Simulation summary

Q: What does DFT (r2SCAN) give for KZnCrO4F in P-1?
A: The bulk modulus is 38 GPa.

Task: estimate the r2SCAN+U result for Ni5O8 in P2/m.
Answer: bulk modulus 81 GPa

Task: estimate the r2SCAN, from the optical spectrum result for LiMg6Ga3 in P6_3mc.
Answer: plasma energy of the free electrons 3.88 eV

Task: estimate the DFT (r2SCAN) result for ordered LiHf0.5Ti0.5IrGe0.5Si0.5 in R3m.
Answer: computed band gap 1.5 eV

Task: estimate the full matrix elements in PBEsol, on HSE06's bands result for ordered In0.25Al0.75Sb in P-43m.
Answer: hole mobility from full matrix elements 420 cm²/(V s)

Task: estimate the r2SCAN+U with the gap of HSE06, with independent particles result for manganese niobate in Pbcn (gap: HSE06, wavelength: 193, period: 100, width: 30, height: 150).
Answer: film's refractive index n at 193 nm 2.65 and film's extinction coefficient k at 193 nm 1.25

Task: estimate the DFT (r2SCAN) result for CuZnS2 in R3m.
Answer: bulk modulus 80 GPa

Task: estimate the DFT (r2SCAN) result for manganese aluminum germanide in I4mm (without spin polarization).
Answer: formation energy 0.0 eV/atom

Q: What does DFT (r2SCAN) give for palladium diselenide in C2/c?
A: The lattice thermal conductivity in its best direction at 300 K by the Boltzmann equation in r2SCAN is 11.47 W/(m K) and the share of the lattice thermal conductivity in r2SCAN at 300 K that is left in grains of 50 nm is 51 %.

Q: What does r2SCAN+rVV10 give for SrThAsP in I4_1md (temperature: 300, grain: 50)?
A: The lattice thermal conductivity along c at 300 K by the Boltzmann equation in r2SCAN is 5.05 W/(m K) and the share of the lattice thermal conductivity in r2SCAN with dispersion forces at 300 K that is left in grains of 50 nm is 45 %.

Q: What does r2SCAN+rVV10 give for BaY3Te4 in R-3m?
A: The density is 5.97 g/cm³, the energy above competing phases is 36 meV/atom, the cohesive energy is 4.82 eV/atom and the states at Fermi level is 0.50 per eV per atom.

Task: estimate the DFT (r2SCAN) result for ScFePt2 in P4/mmm.
Answer: shear modulus 75 GPa and Young's modulus 196 GPa